First-principles data

We ran r2SCAN meta-GGA on BaCoNiP2 [#119] and found that its mean Bader basin volume (Ba) is 24.9 Å³, its mean Bader basin volume (Co) is 12.0 Å³, its mean Bader basin volume (Ni) is 12.2 Å³ and its mean Bader basin volume (P) is 20.8 Å³.
We ran r2SCAN meta-GGA on UCuPO [#129] and found that its mean Bader basin volume (U) is 17.4 Å³, its mean Bader basin volume (Cu) is 11.7 Å³, its mean Bader basin volume (P) is 19.5 Å³ and its mean Bader basin volume (O) is 10.8 Å³.